water-solvated [TaCl₂(OH)₃(H₂O)] complex, singlet octahedral complex / B3LYP-D4/C-PCM with no outer waters / highest harmonic vibrational frequency: 3822 cm^-1
[Cu(OH)₂]⁻(aq), linearly coordinated, singlet spin state / B3LYP-D4/C-PCM with no outer waters / highest harmonic vibrational frequency: 3794 cm^-1
water-solvated [Cu(NCS)(H₂O)₃] complex, distorted tetrahedral, singlet, ligand bound by 1 N; ligand, in any protonation state: thiocyanate / B3LYP-D4/C-PCM with no outer waters / highest harmonic vibrational frequency: 3839 cm^-1
[FeCl₄]²⁻(aq), tetrahedral, quintet / B3LYP-D4/C-PCM with no outer waters / highest harmonic vibrational frequency: 281 cm^-1
aqueous [Sr(NO3)(H2O)8]⁺, capped square antiprismatic, singlet, ligand bound by 1 O; ligand, in any protonation state: nitrate / B3LYP-D4/C-PCM with no outer waters / highest harmonic vibrational frequency: 3850 cm^-1
aqueous C3H12N2²⁺, singlet, protonated at amine N ×2; ligand, in any protonation state: 1,3-diaminopropane / B3LYP-D4/C-PCM with no outer waters / highest harmonic vibrational frequency: 3491 cm^-1
aqueous [Ba(OH)(H2O)7]⁺, distorted dodecahedral, singlet / B3LYP-D4/C-PCM with no outer waters / highest harmonic vibrational frequency: 3849 cm^-1
[TeO₂F(OH)₃]²⁻(aq), singlet octahedral complex / B3LYP-D4/C-PCM with no outer waters / highest harmonic vibrational frequency: 3754 cm^-1
aqueous [Mg(HO₂)(H₂O)₅]⁺ ion, octahedral, singlet, ligand bound by 1 O, protonated at O; ligand, in any protonation state: peroxide / B3LYP-D4/C-PCM with no outer waters / highest harmonic vibrational frequency: 3841 cm^-1
aqueous [Fe(NH3)(OH)(H2O)3]⁺, trigonal bipyramidal, quintet / B3LYP-D4/C-PCM with no outer waters / highest harmonic vibrational frequency: 3836 cm^-1
Ru(C₄H₅O₆)(H₂O)₄²⁺ (aq), octahedral, doublet, ligand bound by 1 alcohol O and 1 carboxyl O, protonated at alcohol O and carboxyl O ×2; ligand, in any protonation state: L-tartrate / B3LYP-D4/C-PCM with no outer waters / highest harmonic vibrational frequency: 3798 cm^-1
water-solvated [TiO(C₄H₂O₄)(H₂O)₃] complex, distorted octahedral, singlet, ligand bound by 2 carboxyl O; ligand, in any protonation state: maleate / B3LYP-D4/C-PCM with no outer waters / highest harmonic vibrational frequency: 3837 cm^-1
aqueous [MoOCl2(OH)2(H2O)]⁻, distorted octahedral, doublet / B3LYP-D4/C-PCM with no outer waters / highest harmonic vibrational frequency: 3818 cm^-1
aqueous [InCl2(OH)(H2O)3], octahedral, singlet / B3LYP-D4/C-PCM with no outer waters / highest harmonic vibrational frequency: 3814 cm^-1
water-solvated [Hf(CHO₂)(OH)₃(H₂O)₂] complex, distorted octahedral, singlet, ligand bound by 1 carboxyl O; ligand, in any protonation state: formate / B3LYP-D4/C-PCM with no outer waters / highest harmonic vibrational frequency: 3844 cm^-1
Fe(C₆H₅O₃)(H₂O)₄²⁺ (aq), octahedral, sextet, ligand bound by 1 carbonyl O and 1 phenolic O; ligand, in any protonation state: maltolate / B3LYP-D4/C-PCM with no outer waters / highest harmonic vibrational frequency: 3812 cm^-1
aqueous [B(HO2)(OH)3]⁻, tetrahedral, singlet, ligand bound by 1 O, protonated at O; ligand, in any protonation state: peroxide / B3LYP-D4/C-PCM with no outer waters / highest harmonic vibrational frequency: 3819 cm^-1
Zr(H₃SiO₄)(OH)(H₂O)₆²⁺ (aq), dodecahedral, singlet, ligand bound by 1 O, protonated at O ×3; ligand, in any protonation state: silicate / B3LYP-D4/C-PCM with no outer waters / highest harmonic vibrational frequency: 3831 cm^-1
aqueous [NiBr(H₂O)₅]⁺ ion, octahedral, spin multiplicity 3 / B3LYP-D4/C-PCM with no outer waters / highest harmonic vibrational frequency: 3824 cm^-1
[SnCl₃(OH)₂(H₂O)]⁻(aq), singlet octahedral complex / B3LYP-D4/C-PCM with no outer waters / highest harmonic vibrational frequency: 3798 cm^-1
aqueous [Zr(H3SiO4)2(OH)2(H2O)3], pentagonal bipyramidal, singlet, ligand bound by 2 O, protonated at O ×6; ligand, in any protonation state: silicate / B3LYP-D4/C-PCM with no outer waters / highest harmonic vibrational frequency: 3854 cm^-1
[RuF₆]²⁻(aq), octahedral, spin multiplicity 3 / B3LYP-D4/C-PCM with no outer waters / highest harmonic vibrational frequency: 571 cm^-1
[WOF₄(OH)]⁻(aq), singlet octahedral complex / B3LYP-D4/C-PCM with no outer waters / highest harmonic vibrational frequency: 3755 cm^-1
water-solvated [FeF₃(H₂O)₃] complex, total spin 5/2 in an octahedral environment / B3LYP-D4/C-PCM with no outer waters / highest harmonic vibrational frequency: 3822 cm^-1
[In(C₂H₃N₃)₂(H₂O)₄]³⁺ dissolved in water, octahedral, singlet, ligand bound by 2 ring N, protonated at ring N ×2; ligand, in any protonation state: 1,2,4-triazole / B3LYP-D4/C-PCM with no outer waters / highest harmonic vibrational frequency: 3796 cm^-1
water-solvated [Al(C₆H₅O₇)(H₂O)₃] complex, octahedral, singlet, ligand bound by 1 alcohol O and 2 carboxyl O, protonated at carboxyl O; ligand, in any protonation state: citrate / B3LYP-D4/C-PCM with no outer waters / highest harmonic vibrational frequency: 3814 cm^-1
aqueous [Cu(C₂H₃N₃)(H₂O)₂]⁺ ion, T-shaped, singlet, ligand bound by 1 ring N, protonated at ring N; ligand, in any protonation state: 1,2,3-triazole / B3LYP-D4/C-PCM with no outer waters / highest harmonic vibrational frequency: 3820 cm^-1
water-solvated cation CH₄N₅⁺, singlet, protonated at ring N ×2; ligand, in any protonation state: 5-aminotetrazolate / B3LYP-D4/C-PCM with no outer waters / highest harmonic vibrational frequency: 3659 cm^-1
aqueous [Ni(NH₂O)(H₂O)₅]⁺ ion, octahedral, triplet, ligand bound by 1 amine N; ligand, in any protonation state: hydroxylamine / B3LYP-D4/C-PCM with no outer waters / highest harmonic vibrational frequency: 3826 cm^-1
Mn(NH₂OH)₂(H₂O)₄²⁺ (aq), octahedral, sextet, ligand bound by 1 O on N and 1 amine N, protonated at O on N and amine N; ligand, in any protonation state: hydroxylamine / B3LYP-D4/C-PCM with no outer waters / highest harmonic vibrational frequency: 3830 cm^-1
[TaF₄(OH)₂]⁻(aq), singlet octahedral complex / B3LYP-D4/C-PCM with no outer waters / highest harmonic vibrational frequency: 3833 cm^-1
In(C₆H₄N₃)(H₂O)₆²⁺ (aq), pentagonal bipyramidal, singlet, ligand bound by 1 ring N; ligand, in any protonation state: benzotriazole / B3LYP-D4/C-PCM with no outer waters / highest harmonic vibrational frequency: 3819 cm^-1